When the etch step (*O)2SiF(OH) + HF(g) → (*O)SiF2(OH) + *OH (HF breaking the Si-O back bond) on OH-terminated α-quartz SiO₂(0001) (9.7 geminal silanols/nm²) (1.44 nm² cell) is calculated with ωB97M-V//r²SCAN+rVV10 with a CCSD(T) cluster correction (remark: r2SCAN+rVV10 missed its lab check on barriers), the activation barrier (from the adsorbed state) is 1.78 eV, the transition-state energy (relative to the separated reactants) is 1.32 eV and the reverse barrier is 1.36 eV. We ran RPBE//r²SCAN+rVV10 on the etch step (*Si)Si(OH)3 + H2O(g) + NH3(g) → *SiH + NH3(g) + Si(OH)4(g) (H2O breaking the last Si-Si back bond, with NH3 as the proton's relay; once the site has reacted with 2 H2O) on Si(111), with one H on each top Si atom (1.15 nm² cell) (remark: r2SCAN+rVV10 missed its lab check on barriers; a higher saddle may lie on the way) and found that its activation barrier (from the adsorbed state) is 1.17 eV and its transition-state energy (relative to the separated reactants) is 0.67 eV. When the etch step (*N)3Si(NH2) + HF(g) → (*N)3SiF + NH3(g) (HF replacing NH2) on amorphous Si₃N₄ surface terminated with 4.3 NH₂ and 4.3 NH per nm² (at the Si that starts bonded to N at 1.72, N at 1.75, N at 1.77 and N at 1.77 Å, whose 1.72 Å bond breaks, 1.16 nm² cell) is calculated with r²SCAN+rVV10 (remark: this method missed its lab check on barriers; its edge-sharing tetrahedra may be unusually reactive; one patch of a glass that a learned potential made; one site of one small amorphous model; the surface is metastable, as it has a lower form), the activation barrier (from the adsorbed state) is 1.02 eV, the transition-state energy (relative to the separated reactants) is 0.01 eV and the reverse barrier (from the adsorbed products) is 1.46 eV. When the etch step (*Si)2(*SiH)GeH + HF(g) → (*Si)(*SiH)GeHF + *SiH (HF breaking the Ge-Si back bond) on (100)-(2×1) Si₀.₅Ge₀.₅ with one H on each dimer atom (at a site where one Ge atom starts bonded to H at 1.54, Si at 2.40, Si at 2.41, Si at 2.44 Å, 1.22 nm² cell) is calculated with rev-vdW-DF2//r²SCAN+rVV10 (remark: r2SCAN+rVV10 missed its lab check on barriers; a lower path may exist; one random arrangement of the alloy), the activation barrier (from the adsorbed state) is 1.71 eV, the transition-state energy (relative to the separated reactants) is 1.52 eV, the reverse barrier is 1.23 eV and the overall barrier (largest rise from any state to a later one) is 1.71 eV.